HISS run on O vacancy filled by one H in amorphous In-Ga-Zn oxide, In:Ga:Zn atomic ratio 1:3:2, Fermi level at the conduction band minimum (CBM), statistics over 24 possible electron trap sites (remark: a learned potential made the glass; not checked against measurements) finished: percentage of sites with q = -1 as the lowest-energy charge state = 54 %, percentage of sites with q = +1 as the lowest-energy charge state = 46 %
DD-PBE0 run on hydrogen interstitial (H_i) in a-In-Ga-Zn-O with In:Ga:Zn = 1:4:1, Fermi level at the conduction band minimum (CBM), statistics over 32 possible electron trap sites (remark: a learned potential made the glass) finished: percentage of sites with q = -1 as the lowest-energy charge state = 78 %, percentage of sites with q = +1 as the lowest-energy charge state = 22 %
DD-PBE0 run on H-occupied O vacancy in amorphous Ga-Zn oxide with Ga:Zn = 1:2, Fermi level at the conduction band minimum (CBM), statistics over 21 possible electron trap sites (remark: a learned potential made the glass; not checked against measurements) finished: percentage of sites with q = -1 as the lowest-energy charge state = 67 %, percentage of sites with q = +1 as the lowest-energy charge state = 33 %
HISS run on H-occupied O vacancy in amorphous Ga-Zn oxide with Ga:Zn = 1:1, Fermi level at the conduction band minimum (CBM), statistics over 24 possible electron trap sites (remark: a learned potential made the glass; not checked against measurements) finished: percentage of sites with q = -1 as the lowest-energy charge state = 71 %, percentage of sites with q = +1 as the lowest-energy charge state = 29 %